Task: estimate the PET-OMat-S (machine-learned potential) result for YZr₂N₃ (P3̄m1, trigonal).
Answer: isotropic shear modulus μ (Hill approximation) 139.7 GPa, Hill Young's modulus E_H 341.3 GPa, C11 378.9 GPa, C12 107.6 GPa, C13 121.4 GPa and C33 378.6 GPa

Q: What does PBEsol give for MoNbAl₂ (P4/mmm, tetragonal) (remark: doubtful: the cell is unstable against strain in DFT)?
A: The C11 is 171.1 GPa, the C12 is 235.9 GPa, the C13 is 114.5 GPa, the C33 is 259.4 GPa and the C44 is 105.1 GPa.